Simulation summary

When the (100) surface plane of cobalt palladium silicide (CoPdSi) (#129) (thickness t = 7.0 Å) is calculated with PBEsol, the surface energy is 2.3 J/m2.